The (11-20) surface of MgBeZnTe3 in P3m1 (4.2 Å film) was studied in HISS+SOC, where its ionization potential equals 6.39 eV.
Within r²SCAN, F substituting for O (site 1 of 3) in NaH3N2C2O3 in P21/m (1 in 12) is found to have a net magnetic moment of the simulation cell (spin only) of 1 μ_B and a largest single-site spin moment (m_max) of 0.343 μ_B.
Within MS0, a neutral Mg-site vacancy (VMg) (site 3 of 3) in SrMg₃SnN₄ in Cm (27-atom cell, from the pure elements) (remark: doubtful: it includes the strain energy of another functional's geometry) is found to have an E_form of 5.53 eV.
Within HISS, a (0001) slab of Ca₂Pd₆Si in R3̄m (10.1 Å film) is found to have an electronic density of states near the Fermi level (within about 0.2 eV) of 0.231 states/eV per atom.
A neutral Co-on-Cu antisite in CoNi2Cu in P4/mmm (32-atom cell) was studied in SOGGA, where its electronic density of states near the Fermi level (within about 0.4 eV) equals 1.042 states/eV per atom, its spin polarization ratio near the Fermi energy equals -61.86 %, its net magnetic moment of the simulation cell (spin only) equals 24.11 μ_B and its largest single-site spin moment (m_max) equals 1.764 μ_B.
Within SevenNet-0 (machine-learned potential), a (110) slab of IrCoCuAl in F4̄3m (6.2 Å film) is found to have a specific surface energy of 2.13 J/m^2.
A neutral Yb-site vacancy (VYb) in YbRu₂Si₂ in I4/mmm (25-atom cell) was studied in GGA-PBEsol (remark: doubtful: the average over energy may be far from the value at the Fermi level itself, and can even change the other way), where its electronic density of states near the Fermi level (within about 0.4 eV) equals 2.838 states/eV per atom.
Within r²SCAN, Zn substituting for In (ZnIn) in Ba₂InGa₃Ge₄ in P4̄m2 (1 in 4) (remark: doubtful) is found to have a ΔE_sub of -0.24 eV.
Si substituting for As (SiAs) in CuGeAsTe in R3m (1 in 7) was studied in GGA-PBEsol, where its electronic density of states near the Fermi level (within about 0.4 eV) equals 0.277 states/eV per atom.
A neutral O interstitial in UPS in P4/nmm (24-atom cell, from the pure elements) was studied in HSE (remark: doubtful: it includes the strain energy of another functional's geometry), where its E_form equals -1.90 eV.
Within PBEsol+DMFT, Ti₂CrCo in Fm3̄m is found to have a largest paramagnetic-state d-shell local moment at long times of 0.678 μ_B, a highest instantaneous on-site magnetic moment of the d electrons of 2.014 μ_B and a quasiparticle mass enhancement of 1.460.
Within HSE06+D3, a sheet of BaSbSe2F in P21/c (1 layer) is found to have a cleaving energy of 0.24 J/m^2.
Within GGA-PBEsol, the (10-10) surface of CrFe3Sb4 in P-3m1 (3.4 Å film) is found to have a specific surface energy of 1.17 J/m^2.
Within N12-SX, SrCu₃ in R3̄m is found to have an electronic density of states near the Fermi level (within about 0.2 eV) of 0.313 states/eV per atom and a mean Fermi speed of 8.496 10⁵ m/s.
Within HSE06+D3, a two-dimensional crystal of InGa₃TeSe₃ in Cm (1 layer) is found to have a calculated smallest direct gap of 1.893 eV.
Within vdW-DF-cx, a (100) slab of BaAu₂ZnIn in I4̄m2 (4.5 Å film) (remark: doubtful: it includes the strain energy of another functional's geometry) is found to have a specific surface energy of 1.05 J/m^2.